Computed values

GaN(0001), with NH2 on three in four of the top Ga atoms and NH3 on the rest / r2SCAN on r2SCAN+rVV10 geometries (remark: the slab has an unscreened polarization field) / electronic dielectric constant (in the middle of a thin slab, along its normal): 5.4